Crystal & Symmetry & Case & Functional & Remark & Result \\
\hline
Mg5ZnO6 (magnesium zinc oxide) & #123 & (001)-plane biaxial strain: +1% & DFT-PBEsol & without LO-TO splitting & highest phonon wavenumber at q = 0 (without LO–TO splitting) 656 1/cm \\
Ge3Pb4Si & #160 & - & DFT-HSE06 & - & calculated band gap E_g 0.0 eV \\
Cd4HgSTe4 & #160 & - & SOGGA & - & ΔE_f -0.3 eV per atom \\
Ba2ScO3 (barium scandium oxide) & #71 & uniaxial strain ∥ [001]: +1.5%, transverse dimensions constant & DFT-PBEsol & - & lowest q = 0 optical phonon frequency ν_opt (minus sign if imaginary) 80.12 1/cm \\
Sr-Ca-Ag-Ga compound SrCa3Ag6Ga2 & #160 & - & PET-OMat-S (machine-learned potential) & - & bulk modulus 49 GPa \\
Ti-Cu-Al compound TiCu2Al & #225 & -3% uniaxial strain parallel to [110] & HISS & - & calculated band gap E_g 0.0 eV \\
Nb3VMo4 & P4/mmm & - & DFT-r2SCAN & without LO-TO splitting & highest phonon wavenumber at q = 0 (without LO–TO splitting) 305 1/cm \\
silicon diselenide & #122 & - & PET-OMAD-S (machine-learned potential) & - & modulus of rigidity (Hill average) 15.01 GPa; Hill Young's modulus E_H 36.30 GPa; elastic modulus C11 40.26 GPa; elastic modulus C12 -1.99 GPa; elastic modulus C13 22.20 GPa; elastic modulus C33 42.19 GPa \\
AsGaIn2Sb2 & #115 & - & HISS & - & V/N 30 A^3/atom \\
CNb2Sb & #194 & at the lattice parameters of Hf2CSb & DFT-PBEsol & - & phonon contribution to the basal-plane electrical resistivity at 300 K 56.86 μΩ cm; phonon-limited electrical resistivity ρ_c at 300 K 47.05 μΩ cm; electron-phonon coupling constant λ 1.027; conduction-electron mean free path at 300 K 2.395 nm \\
NaMg2AlS4 (sodium magnesium aluminum sulfide) & #121 & - & r2SCAN+D4 & - & lowest q = 0 optical phonon frequency ν_opt (minus sign if imaginary) 116.0 1/cm; relative permittivity ε_r (electronic contribution, averaged over directions) 3.750; mean long-wavelength refractive index 1.936; optical anisotropy Δn (n_e − n_o) 0.015 \\
Al3PO7 & R3m & - & BEEF-vdW & - & electron band mass 0.44 m_e \\